DFT results

monoclinic hafnia in #14, oxygen divacancy (V_O–V_O), charge +1, spin 1/2, on the O site with 4 Hf at a mean 2.20 Å and the O site with 3 Hf at a mean 2.08 Å, about C1 symmetry, nucleus: Hf with 5 O at 2.03 to 2.23 Å, 3.43 Å from the atom with the most spin by r²SCAN on HSE06 geometries (remark: hardly checked against measurements for such a metal; the orbital term is left out, and may be large; the isotropic part lacks core polarization) => isotropic ¹⁷⁷Hf hyperfine coupling a -13.6 MHz, axial ¹⁷⁷Hf hyperfine coupling b (A∥ = a + 2b) 7.93 MHz